Calculated properties

Q: What does rev-vdW-DF2 give for MoSnSSe<sub>3</sub> in Cm?
A: The heat of formation is -0.39 eV atom⁻¹.